Simulation summary

Within PBEsol, BaCa₃Zn₂ intermetallic (P4mm) is found to have a ΔE_f of -0.13 eV per atom. Sr3Y2O6 (I4/mmm) was studied in HSE06, where its calculated lowest direct bandgap equals 4.385 eV. Cu₂ZnGeSeSTe₂ (Cm) (on the lattice of Cu2ZnSiSeSTe2) was studied in PBEsol, where its lowest q = 0 optical phonon frequency ν_opt (minus sign if imaginary) equals 48.54 cm⁻¹. Within MACE-MPA-0 (machine-learned potential), Cu₆SeS₃ (R3) is found to have a bulk modulus B of 59 GPa. CsRbPb2I6 (Pmn21) was studied in PBEsol+D3 (remark: doubtful: it includes the strain energy of another functional's geometry), where its ΔE_f equals -1.50 eV per atom. Within r²SCAN, the scandium aluminum silicide Sc₃AlSi₂ (Immm) (+2.25% shear strain between [100] and [010]) is found to have a lowest q = 0 optical phonon frequency ν_opt (minus sign if imaginary) of 153.3 cm⁻¹. Within HSE06, HfMoSe₃Te (P3m1) is found to have a calculated band-gap energy of 0.00 eV. the magnesium zinc selenide MgZnSe₂ (Pmc2₁) was studied in r²SCAN, where its lowest q = 0 optical phonon frequency ν_opt (minus sign if imaginary) equals 51.58 cm⁻¹, its κ_l,avg (300 K) equals 12.63 W/m·K and its average lattice thermal conductivity of the isotopically pure crystal at room temperature equals 13.34 W/m·K.